First-principles data

[r²SCAN+D3(BJ)] Cu₂GeS₂Se(010) slab (Imm2), film thickness 16.8 Å (remark: doubtful: it includes the strain energy of another functional's geometry): E_surf = 0.6 J/m2
[GGA-PBEsol] Rb₂Hg₂SnI₄(101) slab (I4/mmm), film thickness 12.5 Å: E_surf = 0.1 J/m2
[GGA-PBEsol] Rh₃Cu(112̄0) slab (R3̄m), film thickness 5.3 Å: E_surf = 2.8 J/m2
[HISS+SOC] MgNi₂Ga(110) slab (P4/mmm), film thickness 8.3 Å (remark: doubtful: it includes the strain energy of another functional's geometry): E_surf = 1.3 J/m2
[r²SCAN] TiNb₃C₂As₂(112̄0) slab (P3m1), film thickness 4.9 Å: E_surf = 2.3 J/m2
[GGA-PBEsol] HfZr₂(101̄0) slab (P6/mmm), film thickness 4.3 Å: E_surf = 2.1 J/m2
[HSE] Hf₃Ge₂(101) slab (P4/mbm), film thickness 6.5 Å (remark: doubtful: it includes the strain energy of another functional's geometry): E_surf = 2.3 J/m2
[GGA-PBEsol] Cs₃H₂F(001) slab (Immm), film thickness 19.6 Å: E_surf = 0.2 J/m2